Simulation summary

the reaction MoBr4(g) + 1/2 Si2H6(g) → Mo(s) + SiBr4(g) + 3/2 H2(g) was studied in optB88-vdW//rev-vdW-DF2 (remark: this method missed its lab check, putting depositions too far uphill), where its ZPE-uncorrected reaction energy (electronic energies only) equals -1.99 eV, its Δ_rG at 200 °C, p_i = 1 bar for every gas equals -2.30 eV, its Δ_rG at 300 °C, p_i = 1 bar for every gas equals -2.35 eV and its Δ_rG at 400 °C, p_i = 1 bar for every gas equals -2.40 eV. Within optB88-vdW//rev-vdW-DF2, the reaction RuOF4(g) + 3 HCOOH(g) → Ru(s) + 3 CO2(g) + H2O(g) + 4 HF(g) (remark: this method missed its lab check, putting depositions too far uphill) is found to have a ZPE-uncorrected reaction energy (electronic energies only) of -4.47 eV, a Δ_rG at 200 °C, p_i = 1 bar for every gas of -7.03 eV, a Δ_rG at 300 °C, p_i = 1 bar for every gas of -7.53 eV and a Δ_rG at 400 °C, p_i = 1 bar for every gas of -8.03 eV.